Simulation summary

Q: What does SevenNet-0 (machine-learned potential) give for Zr₅C₄O (Immm)?
A: The lowest optical phonon at the zone centre (negative if imaginary) is -124.0 cm⁻¹.

Q: What does v2-sregTM give for Zr₂NiSbP (P6₃/mmc)?
A: The density of states within about 0.2 eV of the Fermi level is 0.624 states/eV per atom.